Calculated properties

- low-cristobalite SiO₂(101) carrying 4.9 single (Q³) SiOH groups per 100 Å², reaction O-InEt2* + NH3 → O-InEt(NH2)* + C2H6 (co-reactant's ligand exchange; following O-H* + InEt3 → O-InEt2* + C2H6; the grafted In is bonded to one O and one OH of the surface), simulation cell of area 1.63 nm²: r2SCAN+rVV10 (remark: this method missed its lab check on barriers; a lower path may exist) transition-state energy above the adsorbed reactants 1.08 eV, ΔE‡ relative to separated reactants 0.28 eV, back-reaction barrier from the surface-bound products 1.19 eV